First-principles data

the gas-phase dissociative electron attachment e⁻ + H2O2 → HO2⁻ + H, parent molecule: hydrogen peroxide by B2GP-PLYP-D3(BJ)//ωB97X-D3(BJ) (remark: not checked against measurements) → E_th (thermochemical, 0 K) 2.58 eV